DFT results

We ran DFT (r2SCAN) on a MnRhAs(11-20) slab (P-62m, No. 189) and found that its surface energy is 1.30 J/m².
When Zr5S2 (C2/c) is calculated with r2SCAN+rVV10, the magnetic moment is 0.00 μB per atom.
We ran DFT (r2SCAN) on RuIr₂Te₆ (C2/m, No. 12) and found that its shear modulus is 58 GPa and its Young's modulus is 146 GPa.
When a Sc₃As₂(013) slab (Pnma, No. 62) is calculated with RPBE (remark: on (013), with the saddle 0.12 eV below the gas), the barrier to splitting gaseous NH3 in RPBE is 0.00 eV.
We ran EOM-CCSD on rorisite (calcium fluorochloride) and found that its mean energy of the F centre's absorption band by EOM-CCSD is 3.66 eV, its photon energy of the lowest part of the F centre's band by EOM-CCSD is 3.43 eV and its splitting of the F centre's band by EOM-CCSD is 0.69 eV.
When a wolframite-type scandium tantalate(010) slab is calculated with HSE06, as a correction to r2SCAN+rVV10, the ionisation energy by HSE06 is 8.16 eV and the electron affinity by HSE06 at the most stable face is 2.30 eV.
When La₄Ni₂Ru (I-42d, No. 122) is calculated with RPBE, the adsorption energy of H by RPBE is -0.74 eV.
When TcCo₂Ga₈ (Cmmm, No. 65) is calculated with a learned potential, on slabs that it relaxed and DFT didn't, the mean surface energy of the equilibrium shape, from slabs that a learned potential relaxed and DFT didn't is 1.49 J/m², the share of the equilibrium shape on its main form of face, from slabs that a learned potential relaxed and DFT didn't is 17 %, the flatness of the equilibrium shape, from slabs that a learned potential relaxed and DFT didn't is 1.028, the elongation of the equilibrium shape, from slabs that a learned potential relaxed and DFT didn't is 1.06 and the sphericity of the equilibrium shape, from slabs that a learned potential relaxed and DFT didn't is 0.97.
When MnFeAl2 (Pmmm) is calculated with DFT (r2SCAN), the volume is 13.2 Å³ per atom.
When V₆Cr₃Mn (P2₁/m, No. 11) (spin-unpolarized) is calculated with DFT (r2SCAN), the formation energy is 0.00 eV per atom.
We ran r2SCAN+rVV10 on a SrZn₄Te₅(21-30) slab (P3m1, No. 156) and found that its surface energy is 0.29 J/m².
We ran the study of a defect (r2SCAN, against HSE06's band edges) on Nb on Cu's site in stannite Cu2ZnGeS4 (I-42m) and found that its defect's formation energy in mid-gap, under the growth that favours it is 3.52 eV.
When BaY₇Mo₈F₄₈ (R-3, No. 148) is calculated with DFT (r2SCAN), the density is 3.58 g/cm³, the energy above competing phases is 69 meV/atom, the cohesive energy is 5.29 eV/atom and the states at Fermi level is 0.34 per eV per atom.
We ran DFT (r2SCAN) on Pr₂HgSi₂ (P4/mbm, No. 127) (remark: 4f levels left out) and found that its calculated band gap is 0.00 eV.
We ran DD-r2SCANH with spin-orbit coupling on Cd₄TeS₃ (P-43m, No. 215) and found that its excess of the least direct gap over the band gap by DD-r2SCANH is 0.00 eV.
When a PdTe₇Se₃₂(100) slab (P1, No. 1) is calculated with r2SCAN+rVV10, the surface energy is 0.13 J/m².
When a Hg₂CdTe₂S(100) slab (Cmc2₁, No. 36) is calculated with DFT (r2SCAN), the ionization energy is 5.54 eV.
When BaAu₂Ge₂ (I4/mmm, No. 139) is calculated with DFT (r2SCAN), the bulk modulus is 71 GPa.
When Ta₂Te (P2₁/m, No. 11) is calculated with DFT (r2SCAN), the shear modulus is 51 GPa and the Young's modulus is 134 GPa.
When Hg₃BeTe₄ (P-43m, No. 215) is calculated with the study of doping limits (r2SCAN+rVV10, against HSE06's band edges), the n-type doping limit below the conduction-band bottom is 0.11 eV, the p-type doping limit above the valence-band top is -0.43 eV and the lower doping limit is -0.43 eV.
We ran DFT (r2SCAN) on Dy₆WO₁₂ (R-3, No. 148) and found that its density is 8.77 g/cm³ and its energy above competing phases is -20 meV/atom.
We ran DFT (PBEsol) on NiRhSb₆ (C2/m, No. 12) and found that its volume is 24.2 Å³ per atom.
When CoRh₂O₄ (cobalt rhodite) (Fd-3m, No. 227) is calculated with hybrid DFT (HSE06), the formation energy is -1.15 eV per atom.
When the (111) surface of cubic GeTe (Fm-3m) is calculated with DFT (r2SCAN) (remark: perhaps lowered by a distortion), the surface energy is 0.22 J/m².
We ran DFT (r2SCAN) on Sc₂SeS₂ (C2/m, No. 12) and found that its magnetic moment is 0.00 μB per atom.
When Ca₂CuGa (Pmc2₁, No. 26) is calculated with r2SCAN+rVV10, the magnetic moment is 0.00 μB per atom.
We ran G0W0 from r2SCAN on LaAsSe₄ (P-1, No. 2) and found that its calculated band gap by G0W0 is 1.33 eV.
When Na6GaAs3 (P-1) is calculated with r2SCAN+rVV10, the formation energy is -0.58 eV per atom.
We ran an optimally tuned hybrid with spin-orbit coupling on melilite-type Ba₂ZnGe₂OS₆ and found that its calculated band gap is 4.23 eV.
We ran DFT (r2SCAN) on an YTa₃N₆(010) slab (Pmc2₁, No. 26) (remark: perhaps lowered by a distortion) and found that its surface energy is 1.33 J/m².
We ran RPBE on a CrNb₄S₈(0001) slab (P6₃/mmc, No. 194) and found that its adsorption energy of whole CO2 in RPBE is -0.29 eV.
When the neutral Pd vacancy in B2 PdIn (at the Pd-rich extreme) is calculated with DFT (PBEsol), the formation energy is 0.86 eV.